Calculated properties

crystal & system & theory & remark & total electron-impact ionization cross section at 12 eV [Å²] & total electron-impact ionization cross section at 15 eV [Å²] & total electron-impact ionization cross section at 20 eV [Å²] & total electron-impact ionization cross section at 30 eV [Å²] & total electron-impact ionization cross section at 50 eV [Å²] & total electron-impact ionization cross section at 70 eV [Å²] \\
\hline
gaseous Mo(tBu)F5 & name: (tert-butyl)pentafluoromolybdenum & binary-encounter-Bethe (BEB) theory on Hartree-Fock orbitals with an ωB97M-V threshold & not checked against measurements; Hartree-Fock's electronic state may differ from DFT's & 0.154 & 0.497 & 2.71 & 8.31 & 14.2 & 16.4 \\
gaseous S2F2 & name: disulfur difluoride & binary-encounter-Bethe (BEB) theory on Hartree-Fock orbitals with an ωB97M-V threshold & not checked against measurements & 0.131 & 0.782 & 1.98 & 4.34 & 6.65 & 7.40 \\
gaseous GaF3(thf) & name: trifluoro(tetrahydrofuran)gallium & binary-encounter-Bethe (BEB) theory on Hartree-Fock orbitals with an ωB97M-V threshold & not checked against measurements & 0.0215 & 0.326 & 2.55 & 7.39 & 12.6 & 14.5 \\
gaseous CuHCl & name: chlorohydridocopper & binary-encounter-Bethe (BEB) theory on Hartree-Fock orbitals with an ωB97M-V threshold & not checked against measurements; Hartree-Fock's electronic state may differ from DFT's & 0.355 & 1.46 & 3.15 & 5.25 & 6.82 & 7.08 \\
gaseous NMe & name: methylnitrogen & binary-encounter-Bethe (BEB) theory on Hartree-Fock orbitals with an ωB97M-V threshold & not checked against measurements & 0.0936 & 0.413 & 1.28 & 2.78 & 4.15 & 4.51 \\
gaseous GaF2I & name: difluoroiodogallium & binary-encounter-Bethe (BEB) theory on Hartree-Fock orbitals with an ωB97M-V threshold & not checked against measurements & 0.307 & 1.33 & 3.07 & 5.71 & 7.94 & 8.56 \\
gaseous PtO2 & name: platinum dioxide & binary-encounter-Bethe (BEB) theory on Hartree-Fock orbitals with an ωB97M-V threshold & not checked against measurements; its ionization threshold is unsure; Hartree-Fock's electronic state may differ from DFT's & 0.0498 & 0.407 & 1.59 & 3.80 & 5.92 & 6.65 \\
gaseous Si(GeH3)F3 & name: trifluoro(germyl)silane & binary-encounter-Bethe (BEB) theory on Hartree-Fock orbitals with an ωB97M-V threshold & not checked against measurements & 0.0408 & 0.640 & 2.06 & 5.05 & 7.75 & 8.60 \\
gaseous PtF2 & name: platinum difluoride & binary-encounter-Bethe (BEB) theory on Hartree-Fock orbitals with an ωB97M-V threshold & not checked against measurements; Hartree-Fock's electronic state may differ from DFT's & 0.0190 & 0.216 & 1.15 & 3.20 & 5.27 & 6.07 \\
gaseous CH3CHFCH3 & name: 2-fluoropropane & binary-encounter-Bethe (BEB) theory on Hartree-Fock orbitals with an ωB97M-V threshold & not checked against measurements; its ionization threshold is unsure & 0.0143 & 0.364 & 1.94 & 4.77 & 7.53 & 8.37 \\
gaseous Si(vinyl)Cl3 & name: trichloro(vinyl)silane & binary-encounter-Bethe (BEB) theory on Hartree-Fock orbitals with an ωB97M-V threshold & not checked against measurements & 0.151 & 1.52 & 5.21 & 10.5 & 14.9 & 15.8 \\
gaseous BiCl3 & name: bismuth trichloride & binary-encounter-Bethe (BEB) theory on Hartree-Fock orbitals with an ωB97M-V threshold & not checked against measurements & 0.153 & 1.76 & 5.25 & 9.57 & 12.8 & 13.3 \\